First-principles data

| compound | system | functional | remark | result |
|---|---|---|---|---|
| homogeneous gas reaction in which AlHCl<sub>2</sub> and SiH<sub>4</sub> swap ligands to yield AlH<sub>2</sub>Cl and SiH<sub>3</sub>Cl | - | transition-state theory with Eckart tunneling on CCSD(T)//ωB97X-D3(BJ) | not checked against measurements | log10 of the rate constant in cm³ molecule⁻¹ s⁻¹ (100 °C, high-pressure limit) -25.1; log10 of the rate constant in cm³ molecule⁻¹ s⁻¹ (200 °C, high-pressure limit) -22.6; log10 of the rate constant in cm³ molecule⁻¹ s⁻¹ (300 °C, high-pressure limit) -20.9; log10 of the rate constant in cm³ molecule⁻¹ s⁻¹ (400 °C, high-pressure limit) -19.6 |
| Si DB backed by three O atoms near the Si<sub>0.75</sub>Ge<sub>0.25</sub>(110)/SiO<sub>2</sub> interface, Si<sub>0.75</sub>Ge<sub>0.25</sub> strained to Si | 4.3 Å into the amorphous SiO2 from interface 2, total charge 0, reaction: Si-Cl + H2O → Si-OH + HCl | r²SCAN | one path at one site in one model; an end point may not be fully relaxed; only H's modes are counted, with one too many at the saddle; not checked against measurements | zero-point correction to the forward barrier (with hydrogen) -0.030 eV; zero-point correction to the forward barrier (with deuterium) -0.021 eV; zero-point correction to the reverse barrier (with hydrogen) 0.069 eV; zero-point correction to the reverse barrier (with deuterium) 0.049 eV; zero-point correction to the reaction energy (with hydrogen) -0.099 eV; zero-point correction to the reaction energy (with deuterium) -0.070 eV |
| Zn/Ti co-doped rocksalt Al<sub>0.67</sub>Sc<sub>0.33</sub>N with 2.08% Zn and 2.08% Ti on the cation sites | stress-free, one quasi-random Al30Sc16TiZnN48 cell | r²SCAN+rVV10 | this method missed its lab check | energy relative to the wurtzite phase 99.9 meV per formula unit |
| Ag at the Σ11 symmetric tilt grain boundary of bcc Mo with boundary plane (113) and tilt axis [1-10] | one solute atom per 0.99 nm² | r²SCAN | only its sign was checked against measurements | Rice-Wang change in the work of separation per solute atom (negative if embrittling) (solute left where the cleavage finds it) -0.80 eV; change in the work of separation per area (solute left where the cleavage finds it) -0.13 J/m² |
| GaN(10-10) with each topmost Ga capped by one NH<sub>2</sub> and each topmost N by one H | etch step *Ga + *NH + HF(g) + NH3(g) → *Ga-F + *NH-H + NH3(g) (HF splitting its H-F bond over Ga and NH, with NH3 as the proton's relay), 0.99 nm² cell | r²SCAN+rVV10 | not checked against measurements; other bonds change too | reaction energy (from the separated reactants to the separated products) -0.16 eV; reaction energy (from the separated reactants to the adsorbed products, before desorption) -0.94 eV; desorption energy of the gaseous product 0.78 eV |
| reaction Ir(EtCp)* → Ir(cyclo[C(CH2CH2)CHCHCHCH])* + H* on Ir(100) | - | optB88-vdW//rev-vdW-DF2 | the same calculation in rev-vdW-DF2 missed its lab check | activation barrier from the adsorbed reactant 0.74 eV |
| Al<sub>2</sub>O<sub>3</sub> (amorphous) on MoS<sub>2</sub> (monolayer) | O atom (bonded to 2 Al at 1.73 to 1.76 Å with an angle of 116°; 3.5 Å from the defect's centre; 1.7 Å into the amorphous Al2O3 from the interface) at an O dangling bond (backed by two Al) (charge +1; 0.1 Å into the amorphous Al2O3 from the interface) in a stack | PBEsol ΔSCF on HSE06+D3(BJ) geometries | atoms' shifts narrowly missed their lab check; one small model of the interface; includes a wider rearrangement of the stack; atoms move off their sites; the defect has rebonded away from its first site | core-level O 1s binding-energy shift (relative to the mean line inside the amorphous Al2O3 without the defect) -1.07 eV; initial-state part of the O 1s shift (relative to the mean line inside the amorphous Al2O3 without the defect) -0.61 eV; final-state (screening) part of the O 1s shift (relative to the mean line inside the amorphous Al2O3 without the defect) -0.46 eV |
| loss of H⁺ from [Ba(C<sub>2</sub>HO<sub>4</sub>)(H<sub>2</sub>O)<sub>7</sub>]⁺ with uptake of H<sub>2</sub>O, giving neutral [Ba(C<sub>2</sub>O<sub>4</sub>)(H<sub>2</sub>O)<sub>8</sub>] in aqueous solution | ligand, in any protonation state: oxalate | ωB97M-V/SMD//B3LYP-D4 with no outer waters and a literature proton hydration energy | this method missed its lab check; the method's mean absolute error on like measurements is 4.1 log units | pKa at 25 °C 7.5; standard Gibbs energy of reaction at 25 °C 42.9 kJ/mol |